Calculations on Y2Sb [P4/nmm] with r2SCAN meta-GGA yield a volume of 28.3 Å³ per atom.
Calculations on ordered Ga$_{0.4}$Al$_{0.6}$P [R3m, No. 160] with DFT (PBEsol) yield a volume of 20.3 Å³ per atom.
Calculations on Fe$_2$Co$_3$Pd$_3$ [P$\bar{1}$, No. 2] with MACE-MPA-0 (machine-learned potential) yield a volume of 13.2 Å³ per atom.
With DFT (PBEsol), we obtain for Zr$_2$CoGe [Pmc2$_1$, No. 26] a volume of 17.2 Å³ per atom.
Calculations on LuTlPo$_2$ [R$\bar{3}$m, No. 166] with PET-MAD-S 1.6 (machine-learned potential) yield a volume of 36.6 Å³ per atom.
With SevenNet-0 (machine-learned potential), we obtain for Cd$_2$SnPbPAs$_3$ [P1, No. 1] a volume of 29.7 Å³ per atom.
With DFT (PBEsol), we obtain for Ca$_4$IrRh$_2$PtSi$_4$ [Pm, No. 6] a volume of 19.3 Å³ per atom.
With r2SCAN meta-GGA, we obtain for HfTa$_3$Sb$_4$ [R3, No. 146] a volume of 20.3 Å³ per atom.
With DFT (PBEsol), we obtain for EuCo$_2$Si$_2$ [I4/mmm, No. 139] a volume of 14.8 Å³ per atom.
With r2SCAN meta-GGA, we obtain for WNiRu$_3$ [Cm, No. 8] a volume of 13.5 Å³ per atom.
Calculations on Sc$_2$Ag$_2$Ti$_2$Se$_5$S$_3$ [Cm, No. 8] with PET-OMAD-S (machine-learned potential) yield a volume of 21.6 Å³ per atom.
With HSE06 hybrid DFT, we obtain for ordered Ba$_{0.75}$Ca$_{0.25}$Te [Cmmm, No. 65] a volume of 40.8 Å³ per atom.
Calculations on YAuO [P4/nmm, No. 129] with r2SCAN meta-GGA yield a volume of 17.8 Å³ per atom.
With MACE-MPA-0 (machine-learned potential), we obtain for Rb$_2$Cd$_2$OSe$_2$ [C2/m, No. 12] a volume of 28.2 Å³ per atom.
With MACE-MPA-0 (machine-learned potential), we obtain for Ta$_2$Co$_3$Au$_2$ [R$\bar{3}$m, No. 166] a volume of 15.2 Å³ per atom.
With HSE06 hybrid DFT, we obtain for ordered Ga$_{0.6}$Al$_{0.4}$P [Imm2, No. 44] a volume of 20.5 Å³ per atom.